Simulation summary

We ran LDA on tetragonal PtNiZr2Ge2 in P-4m2 (superlattice with 4/4 periodicity) and found that its calculated E_gap is 0.45 eV. When cubic ReScCaSrO6 in F-43m (superlattice with 1/1 periodicity) is calculated with r2SCAN, the calculated E_gap is 0.00 eV. We ran HSE06 on a sheet of PtSe2 (two layers, turned 180°, Se over a deeper Se) and found that its calculated E_gap is 0.97 eV. When A-La2O3 is calculated with PBEsol, the calculated E_gap is 3.79 eV. Experiment gives La2O3 (P-3m1) a band gap of 6.0 eV. When a free-standing 2D crystal of WS2 (bilayer, one layer rotated by 180°, S directly above W) is calculated with HSE06@PBE, the calculated E_gap is 1.88 eV. When orthorhombic ordered Hf0.5Ti0.5Ge in Amm2 is calculated with vdW-DF2, the calculated E_gap is 0.00 eV. When a sheet of SiSSe is calculated with LDA+SOC, the calculated E_gap is 0.42 eV. We ran LDA on a sheet of NbSe2 and found that its calculated E_gap is 0.00 eV.